DFT results

RuCuAl4 (space group I422), Ni substituting for Cu, 1 in 4
functional: LDA
near-Fermi-level density of states (DOS, window half-width ≈ 0.4 eV): 0.498 states/eV per atom

ThSbTe (space group P4/nmm)
functional: PBEsol
E_form: -1.07 eV atom⁻¹

Cs2O6BrCl (space group Cm)
functional: PBE+D4
calculated band gap Eg: 3.96 eV

Ta2TiGe2Si4 (space group C222)
functional: PBEsol
near-Fermi-level density of states (DOS, window half-width ≈ 0.4 eV): 0.286 states/eV per atom

TaHfB2 (space group P4/mmm), N-for-B substitution (next to 4 Hf and 2 Ta), 1 of 16 replaced
functional: PBEsol
remark: doubtful
substitution energy: -3.31 eV

ZrHfCO (space group R3m), (11-20)-oriented surface, film thickness 4.9 Å
functional: PBEsol
surface energy per unit area: 2.85 J/m²

GeSiCSn (space group P3m1), (11-20)-oriented surface, film thickness 7.4 Å
functional: SevenNet-l3i5 (machine-learned potential)
surface energy per unit area: 0.83 J/m²

pyrite-type ZnS2, (0 0 1)-oriented surface, film thickness 9.0 Å
functional: PBE
CBM depth below vacuum: 3.83 eV